According to r2SCAN, Tl2Pb3Se4 (R-3m) has a calculated density of 8.01 g/cm3, a decomposition energy (negative if stable) of 1 meV per atom and a cohesive energy of the solid of 3.13 eV/atom.

According to r2SCAN, hexagonal Ni3Ti (P63/mmc, No. 194) (NM calculation) has a mean atomic volume of 11.4 A^3/atom.